DFT results

crystal, space group, system, method, remark, isotropic hyperfine constant a(²⁹Si) [MHz], axial spin-dipolar term b of the ²⁹Si A-tensor (A∥ = a_iso + 2b) [MHz]
4H-SiC, "P6_3mc, hexagonal", "complex formed by gallium substituting for silicon and a carbon antisite on the silicon site, 4H polytype, charge 0, spin 1/2, on the hexagonal site of Si and the quasi-cubic site of Si, about Cs symmetry, nucleus: Si with 4 C at 1.87 to 1.93 Å, 1.93 Å from the atom with the most spin, mean of 2 alike", DFT-HSE06, the isotropic part lacks core polarization, 26.2, -1.21